GaAl2As3 [C222, No. 21]
functional: DFT (LDA)
frequency of the lowest Γ-point optical mode (negative values denote imaginary frequencies): 77.80 cm⁻¹

Nb2Pd3 [Immm]
functional: MACE-MPA-0 (machine-learned potential)
frequency of the lowest Γ-point optical mode (negative values denote imaginary frequencies): 69.38 cm⁻¹

BeZn2Te3 [P3m1]
functional: DFT (r2SCAN)
frequency of the lowest Γ-point optical mode (negative values denote imaginary frequencies): 41.85 cm⁻¹

SrNiF6 [R-3m, No. 166], at 8 GPa
functional: PET-OMAD-S (machine-learned potential)
frequency of the lowest Γ-point optical mode (negative values denote imaginary frequencies): -73.89 cm⁻¹

NaHTe [P21/m]
functional: DFT (r2SCAN)
remark: doubtful: two programs disagree under PBEsol
frequency of the lowest Γ-point optical mode (negative values denote imaginary frequencies): 30.00 cm⁻¹

GaAl3SeTe5 [Pm, No. 6]
functional: rVV10
frequency of the lowest Γ-point optical mode (negative values denote imaginary frequencies): 19.54 cm⁻¹

Au4BC [P4/mmm, No. 123]
functional: hybrid DFT (HSE06)
frequency of the lowest Γ-point optical mode (negative values denote imaginary frequencies): -199.0 cm⁻¹

InGa2AlO6 [R-3], at 5 GPa
functional: DFT (r2SCAN)
frequency of the lowest Γ-point optical mode (negative values denote imaginary frequencies): 118.9 cm⁻¹
orientation-averaged phonon thermal conductivity at 300 K: 8.488 W/m-K
phonon thermal conductivity κph in the plane normal to c at 300 K: 8.851 W/m-K
average κL at 300 K (isotopically pure): 8.506 W/m-K